DFT results

Task: estimate the r2SCAN+rVV10 result for Pb3O2(SeO4) in P2_1/m (window: 120 400).
Answer: Raman shift of the strongest line from 120 to 400 cm⁻¹ 149 1/cm, differential Raman cross-section per unit volume of the most intense peak between 120 and 400 cm⁻¹ 400.8 10⁻⁹ per cm and steradian, combined scattering efficiency of all Raman peaks from 120 to 400 cm⁻¹ (longitudinal optical phonons omitted) 835.5 10⁻⁹ per cm and steradian, Raman area ratio A_peak/A_total (strongest peak within 120–400 cm⁻¹ over full spectrum) 20 % and ω_max(Γ) without LO-TO splitting 877 1/cm

Task: estimate the DFT (PBEsol) result for Ba7PbCl16 in Fm-3m (window: 120 400).
Answer: Raman shift of the strongest line from 120 to 400 cm⁻¹ 165 1/cm, differential Raman cross-section per unit volume of the most intense peak between 120 and 400 cm⁻¹ 281.5 10⁻⁹ per cm and steradian, combined scattering efficiency of all Raman peaks from 120 to 400 cm⁻¹ (longitudinal optical phonons omitted) 308.4 10⁻⁹ per cm and steradian, Raman area ratio A_peak/A_total (strongest peak within 120–400 cm⁻¹ over full spectrum) 88 % and ω_max(Γ) without LO-TO splitting 192 1/cm

Q: What does DFT (r2SCAN) give for LuOI in P4/nmm (window: 120 400)?
A: The Raman shift of the strongest line from 120 to 400 cm⁻¹ is 376 1/cm, the differential Raman cross-section per unit volume of the most intense peak between 120 and 400 cm⁻¹ is 47.7 10⁻⁹ per cm and steradian, the combined scattering efficiency of all Raman peaks from 120 to 400 cm⁻¹ (longitudinal optical phonons omitted) is 51.0 10⁻⁹ per cm and steradian, the integrated intensity of the dominant Raman line in the 120 to 400 cm⁻¹ window normalised to the sum over all lines above 50 cm⁻¹ (LO lines excluded) is 11 % and the ω_max(Γ) without LO-TO splitting is 533 1/cm.

Q: What does r2SCAN+rVV10 give for CsPO2S in P21/c (remark: with a line 81% as strong at 164 cm⁻¹)?
A: The Raman shift of the strongest line from 120 to 400 cm⁻¹ is 239 1/cm.

Q: What does DFT (r2SCAN) give for Cs4(N3)3Br in P4/mbm (remark: with a line 86% as strong at 125 cm⁻¹)?
A: The Raman shift of the strongest line from 120 to 400 cm⁻¹ is 149 1/cm.

Task: estimate the r2SCAN+rVV10 result for CaGa2Br5Cl in P2_12_12_1 (window: 120 400).
Answer: Raman shift of the strongest line from 120 to 400 cm⁻¹ 185 1/cm, differential Raman cross-section per unit volume of the most intense peak between 120 and 400 cm⁻¹ 408.1 10⁻⁹ per cm and steradian, combined scattering efficiency of all Raman peaks from 120 to 400 cm⁻¹ (longitudinal optical phonons omitted) 823.9 10⁻⁹ per cm and steradian, Raman area ratio A_peak/A_total (strongest peak within 120–400 cm⁻¹ over full spectrum) 34 % and ω_max(Γ) without LO-TO splitting 343 1/cm

Task: estimate the r2SCAN+rVV10 result for CsPO3 in P21/c (remark: with a line 93% as strong at 330 cm⁻¹).
Answer: Raman shift of the strongest line from 120 to 400 cm⁻¹ 319 1/cm

Q: What does DFT (r2SCAN) give for BiSb(PO4)2 in Pm (remark: with a line 95% as strong at 346 cm⁻¹)?
A: The Raman shift of the strongest line from 120 to 400 cm⁻¹ is 251 1/cm.

Q: What does r2SCAN+rVV10 give for KGeBrF2 in P2_1 (remark: with a line 89% as strong at 230 cm⁻¹)?
A: The Raman shift of the strongest line from 120 to 400 cm⁻¹ is 216 1/cm.

Task: estimate the DFT (r2SCAN) result for BaH2SI2 in Pnma (window: 120 400).
Answer: Raman shift of the strongest line from 120 to 400 cm⁻¹ 218 1/cm, differential Raman cross-section per unit volume of the most intense peak between 120 and 400 cm⁻¹ 306.6 10⁻⁹ per cm and steradian, combined scattering efficiency of all Raman peaks from 120 to 400 cm⁻¹ (longitudinal optical phonons omitted) 493.3 10⁻⁹ per cm and steradian, Raman area ratio A_peak/A_total (strongest peak within 120–400 cm⁻¹ over full spectrum) 18 % and ω_max(Γ) without LO-TO splitting 2656 1/cm